Simulation summary

BaCu$_{2}$GeS$_{3}$Se in P1, (100) in-plane biaxial strain of -2% by r2SCAN meta-GGA => lowest q = 0 optical phonon frequency ν$_{opt}$ (minus sign if imaginary) 30.66 cm⁻¹
Cd$_{2}$ZnS$_{2}$Te in I-4m2 by HSE06 hybrid DFT => volumetric mass density 5.057 g/cm³, mean NN distance 2.525 angstrom, cell parameter a 4.209 angstrom, c-axis lattice parameter 17.87 angstrom, mean distance between the zinc site and the 4 closest atoms 2.414 angstrom
gahnite (ZnAl$_{2}$O$_{4}$), (110) in-plane biaxial strain of -1% by r²SCAN+D3(BJ)-ATM => elastic strain energy 2.547 meV atom⁻¹, mean in-plane normal stress in the tension-positive convention -4.389 GPa
Al5P2As3 in I-4m2 by r²SCAN-L (remark: doubtful) => electron effective mass 0.35 m_e